Calculated properties

W substituting for Si at the (113) twin boundary in C54 TiSi2, most stable site, one solute atom per 0.72 nm², with a the shortest axis and c the longest by r2SCAN meta-GGA → nearest Si neighbour distance from the W solute 2.62 Å, nearest Ti neighbour distance from the W solute 2.66 Å, Bader charge of the tungsten solute -0.01 e, V_Vor(W solute) 15.1 Å³